- La$_5$Ru$_2$Pb [I4/mcm]: GGA-PBE magnetization M 0.00 μB/atom
- rhombohedral aluminium carbide [R$\bar{3}$m]: GGA-PBE magnetization M 0.00 μB/atom
- RbCoO2 [P21/c]: r2SCAN+U magnetization M 0.00 μB/atom
- YbGa$_2$ [Imma]: r²SCAN magnetization M 0.00 μB/atom
- BaZrO3 [P63/mmc]: r²SCAN magnetization M 0.00 μB/atom
- Mg$_3$Ni$_2$F$_{12}$ [Cmmm]: r2SCAN+U magnetization M 0.00 μB/atom
- Mn$_2$Rh$_3$TiTe$_3$ [Imm2]: r2SCAN+rVV10 magnetization M 1.00 μB/atom
- LiMg$_2$GaSe$_4$ [I$\bar{4}$]: HSE magnetization M 0.00 μB/atom
- CrB-type scandium monosilicide: r²SCAN magnetization M 0.00 μB/atom
- BiAsTeS$_2$ [P2$_1$/c]: r2SCAN+D4 magnetization M 0.00 μB/atom
- Cs$_2$CuF$_6$ [Fm$\bar{3}$m]: GGA-PBE magnetization M 0.11 μB/atom
- FeNi$_3$ [R$\bar{3}$m]: r²SCAN magnetization M 1.31 μB/atom; vs measured: FeNi3 (Cu3Au type, Pm-3m): saturation moment per atom 1.2 μB (0 K, ordered state)
- Ba$_2$MnO$_3$ [C2/c]: r2SCAN+U magnetization M 0.00 μB/atom
- EuPO$_3$ [P2$_1$/c]: r²SCAN (remark: the magnetic order is undecided) magnetization M 1.40 μB/atom
- Rb2CeCl6 [P-3m1]: r2SCAN+rVV10 magnetization M 0.00 μB/atom
- Ac$_2$AgIn [Fm$\bar{3}$m]: r²SCAN magnetization M 0.00 μB/atom